DFT (r2SCAN) gives Ag2Zn9Al (P4/mmm, tetragonal) an avg. Bader vol. (Ag) of 17.8 Å^3, an avg. Bader vol. (Zn) of 14.5 Å^3 and an avg. Bader vol. (Al) of 12.0 Å^3.